Calculated properties

When the reaction O-H* + MoO2Cl2 → O-MoO2Cl* + HCl at a full inhibitor layer of CF3COOH (bound by CF3COOH + OH* → C2O2F3* + H2O; 3.6 per nm²) on a-Al2O3 with a surface OH coverage of 7.2 per nm² (1.11 nm² cell) is calculated with optB88-vdW//r2SCAN+rVV10 (remark: not checked against measurements; an unconfirmed saddle; one patch of a glass that a learned potential made; the slab has a lower form), the apparent activation energy relative to the separated reactants is 0.66 eV and the activation energy from the adsorbed state is 1.47 eV.

We ran DFT (r2SCAN) on a Ga atom (bonded to 4 O; 3.65 Å from the defect) at an O vacancy holding one H (charge +1; as H on metal; the missing O was bonded to 3 In and 1 Ga; nearest metals In at 2.0 Å, Ga at 2.0 Å, In at 2.7 Å, In at 3.3 Å and Ga at 3.6 Å) in a-InGaZnO (In:Ga:Zn = 2:1:1) (remark: not checked against measurements; a learned potential made the glass; without the cell's charged background, about 0.2 eV higher per unit of positive charge; with the core hole its sign may differ) and found that its Ga 1s binding energy shift in the initial-state approximation, relative to the Ga mean in the pristine film is 0.49 eV and its initial-state chemical shift of the Ga 1s XPS binding energy from the same atom's defect-free value is 0.25 eV.